DFT results

[r²SCAN] amorphous In-Ga-Zn oxide (In:Ga:Zn = 2:1:1), In atom (bonded to 5 O at 2.03 to 2.31 Å), defect-free, quenched sample 1 (remark: such values missed their lab check, which had only other elements; a learned potential made the glass): ¹¹⁵In NQCC (C_Q) = -118 MHz, electric field gradient asymmetry parameter = 0.66
[r²SCAN with semicore states] amorphous mixed oxide of indium, gallium and zinc in the atomic proportions 4:1:1, In atom (bonded to 6 O at 2.06 to 2.52 Å), no defects, quench #2 (remark: such values missed their lab check, which had only other elements; a learned potential made the glass; the sign means little, as η is near 1): ¹¹⁵In NQCC (C_Q) = 334 MHz
[r²SCAN with semicore states] low-density amorphous InGaZnO4 (5.24 g/cm³), In atom (bonded to 6 O at 2.06 to 2.34 Å), no defects, quench #8 (remark: such values missed their lab check, which had only other elements; a learned potential made the glass): ¹¹⁵In NQCC (C_Q) = -229 MHz
[HSE06 on r²SCAN geometries] non-crystalline In-Ga oxide of metal composition In:Ga = 1:1, In atom (with a share of the trapped electrons; neighbours O at 2.06, 2.11 and 2.17 Å; nearest metal In at 2.70 Å; 5.11 Å from the defect) at interstitial H (charge -1; as a hydroxyl; nearest metals In at 2.6 Å, In at 2.7 Å, Ga at 2.8 Å, In at 2.8 Å and In at 3.0 Å) (remark: such values missed their lab check, which had only other elements; a learned potential made the glass; the structure isn't a minimum in HSE06; metals trap two of the electrons, and in HSE06 such forms are almost never as stable as charge +1; includes a lasting rearrangement of the glass): ¹¹⁵In NQCC (C_Q) = -362 MHz, electric field gradient asymmetry parameter = 0.80
[LAK on r²SCAN geometries] amorphous In-Ga oxide (In:Ga = 3:1), In atom (bonded to 6 O at 2.08 to 2.32 Å), defect-free, quenched sample 4 (remark: such values missed their lab check, which had only other elements; a learned potential made the glass): ¹¹⁵In NQCC (C_Q) = -159 MHz
[HSE06 on r²SCAN geometries] amorphous In-Zn oxide (In:Zn = 2:1), In atom (neighbours O at 2.07, 2.07, 2.11, 2.16 and 2.36 Å; nearest metal Zn at 3.11 Å; 2.34 Å from the defect) at an O vacancy (charge +2; the missing O was bonded to 4 In; nearest metals In at 2.0 Å, In at 2.1 Å, In at 2.3 Å, In at 2.6 Å and In at 3.4 Å) (remark: such values missed their lab check, which had only other elements; a learned potential made the glass): ¹¹⁵In NQCC (C_Q) = -210 MHz, electric field gradient asymmetry parameter = 0.56
[HSE06 on r²SCAN geometries] amorphous mixed oxide of indium, gallium and zinc in the atomic proportions 3:1:2, In atom (bonded to 6 O at 2.12 to 2.28 Å), no defects, quench #5 (remark: such values missed their lab check, which had only other elements; a learned potential made the glass): ¹¹⁵In NQCC (C_Q) = -110 MHz
[r²SCAN] amorphous mixed oxide of indium, gallium and zinc in the atomic proportions 2:1:2, In atom (bonded to 6 O at 2.09 to 2.61 Å), no defects, quench #3 (remark: such values missed their lab check, which had only other elements; a learned potential made the glass): ¹¹⁵In NQCC (C_Q) = -244 MHz, electric field gradient asymmetry parameter = 0.37
[r²SCAN] non-crystalline In-Zn oxide of metal composition In:Zn = 5:1, In atom (bonded to 6 O; to 5 O without the defect; 2.59 Å from the defect) at interstitial H (charge -1; as a hydroxyl; nearest metals In at 2.5 Å, In at 2.6 Å, In at 2.6 Å, In at 2.7 Å and In at 3.0 Å) (remark: such values missed their lab check, which had only other elements; a learned potential made the glass; it may ionize in a larger cell; metals trap two of the electrons, and in HSE06 such forms are almost never as stable as charge +1; includes a lasting rearrangement of the glass): ¹¹⁵In NQCC (C_Q) = -233 MHz, electric field gradient asymmetry parameter = 0.49
[r²SCAN] amorphous mixed oxide of indium, gallium and zinc in the atomic proportions 10:1:1, In atom (bonded to 5 O; 3.89 Å from the defect) at interstitial H (charge +1; as a hydroxyl; nearest metals Ga at 2.4 Å, In at 2.6 Å, In at 2.9 Å, In at 3.1 Å and In at 3.3 Å) (remark: such values missed their lab check, which had only other elements; a learned potential made the glass; includes a lasting rearrangement of the glass): ¹¹⁵In NQCC (C_Q) = -155 MHz, electric field gradient asymmetry parameter = 0.48
[LAK on r²SCAN geometries] non-crystalline In-Ga oxide of metal composition In:Ga = 1:2, In atom (bonded to 5 O; 2.87 Å from the defect) at interstitial H (charge +1; as a hydroxyl; nearest metals Ga at 2.5 Å, In at 2.6 Å, In at 2.6 Å, In at 2.9 Å and In at 2.9 Å) (remark: such values missed their lab check, which had only other elements; a learned potential made the glass; includes a lasting rearrangement of the glass): ¹¹⁵In NQCC (C_Q) = 140 MHz
[LAK on r²SCAN geometries] amorphous In-Ga oxide (In:Ga = 2:1), In atom (with a share of the trapped electrons; neighbours O at 2.11, 2.17, 2.33, 2.37 and 2.44 Å; nearest metal Ga at 2.60 Å; 2.51 Å from the defect) at interstitial H (charge -1; as a hydroxyl; nearest metals In at 2.4 Å, In at 2.5 Å, In at 2.6 Å, Ga at 2.8 Å and In at 3.1 Å) (remark: such values missed their lab check, which had only other elements; a learned potential made the glass; the structure isn't a minimum in HSE06; it may ionize in a larger cell; metals trap two of the electrons, and in HSE06 such forms are almost never as stable as charge +1): ¹¹⁵In NQCC (C_Q) = 276 MHz, electric field gradient asymmetry parameter = 0.43
[r²SCAN] amorphous mixed oxide of indium, gallium and zinc in the atomic proportions 2:2:1, In atom (bonded to 6 O; 2.60 Å from the defect) at interstitial H (charge +1; as a hydroxyl; nearest metals In at 2.6 Å, Ga at 2.6 Å, In at 2.7 Å, Ga at 2.7 Å and Ga at 3.0 Å) (remark: such values missed their lab check, which had only other elements; a learned potential made the glass): ¹¹⁵In NQCC (C_Q) = 337 MHz, electric field gradient asymmetry parameter = 0.66
[LAK on r²SCAN geometries] amorphous In-Ga-Zn oxide (In:Ga:Zn = 3:1:1), In atom (with a share of the trapped electrons; neighbours O at 2.16, 2.17, 2.23 and 2.28 Å; nearest metal In at 2.88 Å; 1.66 Å from the defect) at an O vacancy (charge 0; the missing O was bonded to 3 In; nearest metals In at 1.7 Å, In at 1.8 Å, In at 2.2 Å, In at 3.2 Å and Ga at 3.6 Å) (remark: such values missed their lab check, which had only other elements; a learned potential made the glass): ¹¹⁵In NQCC (C_Q) = 130 MHz, electric field gradient asymmetry parameter = 0.65
[HSE06 on r²SCAN geometries] am-In2O3, In atom (bonded to 5 O at 2.05 to 2.30 Å), no defects, quench #3 (remark: such values missed their lab check, which had only other elements; a learned potential made the glass): ¹¹⁵In NQCC (C_Q) = -268 MHz
[r²SCAN] non-crystalline In-Zn oxide of metal composition In:Zn = 1:1, In atom (bonded to 6 O; to 5 O without the defect; 2.64 Å from the defect) at interstitial H (charge -1; as a hydroxyl; nearest metals Zn at 2.5 Å, Zn at 2.5 Å, Zn at 2.6 Å, In at 2.6 Å and In at 2.6 Å) (remark: such values missed their lab check, which had only other elements; a learned potential made the glass; metals trap two of the electrons, and in HSE06 such forms are almost never as stable as charge +1; the sign means little, as η is near 1): ¹¹⁵In NQCC (C_Q) = 82 MHz, electric field gradient asymmetry parameter = 0.90